crystal; symmetry; method; result
orthorhombic Cu2PtPd2; Cmmm; r²SCAN; volume 14 Å³/atom
Na2PtBr6; R-3; r2SCAN+rVV10; distance to the next valence band 0.02 eV
orthorhombic Al9Co3Y2; Cmcm; r²SCAN; "electrons per atom (filled shells, Y 4d) 2.5; band centre from the Fermi level (filled shells, Y 4d) -2.27 eV; electrons per atom (filled shells, Co 3d) 8.1; band centre from the Fermi level (filled shells, Co 3d) -1.45 eV; electrons per atom (filled shells, Al 3p) 2.2; band centre from the Fermi level (filled shells, Al 3p) -3.33 eV"
Pd2PtAg5; Pbam; r²SCAN; states at Fermi level with spin-orbit coupling 0.35 per eV per atom